{"compound": "InBiS2", "space_group": "P-6m2", "method": "DFT-PBE", "volume per atom [Å3/atom]": 30.5}
{"compound": "trigonal CaH12O6Br2", "space_group": "P321", "system": "+1% uniaxial strain along [0001]", "method": "DFT-PBEsol", "remark": "doubtful", "hole effective mass (harmonic mean over directions) [mₑ]": 1.325}